First-principles data

formula, case, theory, remark, local spin population from Voronoi analysis [electrons]
4H-CSi, "Cu dopant on a Si site, 4H polytype, charge +1, spin 1, on the hexagonal site of Si, about C1 symmetry, nucleus: Si with 4 C at 1.87 to 1.89 Å, 1.87 Å from the atom with the most spin", r2SCAN on HSE06 geometries, -, 0.007
diamond cubic Si, "substitutional Ag impurity adjacent to H at an interstitial site, charge -1, spin 1/2, about Cs symmetry, nucleus: Si with 4 Si at 2.36 to 2.37 Å, 2.36 Å from the atom with the most spin, mean of 2 alike", PBEsol on HSE06 geometries, not fully relaxed, 0.039